Computed values

## BaGaBO4 [Pnma], on the lattice of PbGaBO4
revTPSS results
hole mass (harmonic mean over directions): 2.288 m_e

## Y3O4Br [P4/mmm]
WC results
hole mass (harmonic mean over directions): 1.153 m_e

## C16H6Cl2N4 [P21/c], at 3 GPa
rVV10 results
hole mass (harmonic mean over directions): 1.980 m_e

## LaScOSe2 [P4/nmm]
MGGAC results
hole mass (harmonic mean over directions): 0.797 m_e

## InAlO3 [R3c], under biaxial strain of -0.5% in the (0001) plane
r2SCAN meta-GGA results
hole mass (harmonic mean over directions): 2.534 m_e
energy relative to the unstrained cell: 0.797 meV/atom
mean in-plane stress, positive in tension: -2.530 GPa

## PbZn5S5Se [P3m1], keeping the HgZn5S5Se lattice
HLE17 results
hole mass (harmonic mean over directions): 0.695 m_e

## SnZn5Te6 [P3m1]
DFT-LDA results
hole mass (harmonic mean over directions): 0.315 m_e

## CsBrF2 [R-3m]
HLE17 results
remark: doubtful
hole mass (harmonic mean over directions): 5.405 m_e

## Al8As3Sb5 [R3m]
DFT (PBEsol) results
hole mass (harmonic mean over directions): 0.239 m_e

## C3I3N3 [R-3c], at 1.5 GPa
DFT-LDA results
remark: doubtful
hole mass (harmonic mean over directions): 1.069 m_e

## GaAl4N5 [I4/m], under uniaxial strain of -1.5% in the [100] direction
mBJ results
remark: doubtful
hole mass (harmonic mean over directions): 0.677 m_e

## CdZnGeSe4 [I-4], under biaxial strain of -4.5% in the (001) plane
r2SCAN meta-GGA results
remark: doubtful
hole mass (harmonic mean over directions): 0.726 m_e

## Bi2O3 [P-421c]
MN12-L results
remark: doubtful
hole mass (harmonic mean over directions): 2.705 m_e

## YAlN2 [C2/m]
r2SCAN meta-GGA results
hole mass (harmonic mean over directions): 0.420 m_e

## Na2SeO4 [Cmcm], under uniaxial strain of -1.5% in the [010] direction
DFT (PBEsol) results
hole mass (harmonic mean over directions): 3.232 m_e
energy relative to the unstrained cell: 0.746 meV/atom
uniaxial stress, positive in tension: -1.002 GPa

## SnZrO3 [P4mm], under uniaxial strain of -0.5% in the [110] direction
r2SCAN meta-GGA results
hole mass (harmonic mean over directions): 0.540 m_e

## NaC9H7O7 [P-1], under uniaxial strain of -1.5% in the [001] direction
r2SCAN meta-GGA results
remark: doubtful
hole mass (harmonic mean over directions): 2.680 m_e

## Al5GaP5As [Pmm2], shear strain of +2.25% between the [001] and [010] directions
SCAN+rVV10 results
hole mass (harmonic mean over directions): 0.341 m_e

## Zn7BeSe7Te [P3m1]
r2SCAN meta-GGA results
hole mass (harmonic mean over directions): 0.336 m_e

## Ga2Te5 [I4/m], shear strain of +2.25% between the [001] and [100] directions
SCAN results
remark: doubtful
hole mass (harmonic mean over directions): 0.471 m_e

## As2S2Se [R3m]
vdW-DF results
hole mass (harmonic mean over directions): 0.593 m_e

## SrNiO3 [P63mc], -2.25% (11-20) biaxial strain, out-of-plane dimension fixed
WC results
remark: doubtful
hole mass (harmonic mean over directions): 3.219 m_e

## Ta4Fe2NiPdSn4 [I-4]
r2SCAN meta-GGA results
hole mass (harmonic mean over directions): 1.311 m_e

## C8H4N2O2 [P21/c]
DFT-LDA results
hole mass (harmonic mean over directions): 2.801 m_e

## ZrSSe [P63mc], keeping the SnSSe lattice
LDA+SOC results
hole mass (harmonic mean over directions): 0.277 m_e

## GeSi5 [P2/c], under biaxial strain of +2% in the (001) plane
MS2 results
hole mass (harmonic mean over directions): 0.238 m_e
energy relative to the unstrained cell: 8.804 meV/atom
mean in-plane stress, positive in tension: 3.419 GPa

## BeSb2 [P21/c], at 5 GPa
MS2 results
hole mass (harmonic mean over directions): 0.257 m_e

## anti-La2O3-type Mg3N2, +3% (11-20) biaxial strain, out-of-plane dimension fixed
DFT (PBEsol) results
hole mass (harmonic mean over directions): 0.340 m_e
energy relative to the unstrained cell: 14.24 meV/atom
mean in-plane stress, positive in tension: 6.653 GPa

## Xe [Fm-3m], at 4 GPa
PBEsol+D3 results
hole mass (harmonic mean over directions): 0.727 m_e

## C4H8N2O3 [P21]
DFT-LDA results
hole mass (harmonic mean over directions): 2.405 m_e

## C3H5N3O8 [Cmc21], at 4 GPa
HSE06+D3(BJ) results
remark: doubtful
hole mass (harmonic mean over directions): 4.300 m_e

## Ba3RhC3N3 [P63/m], at 8 GPa
DFT (PBEsol) results
hole mass (harmonic mean over directions): 0.952 m_e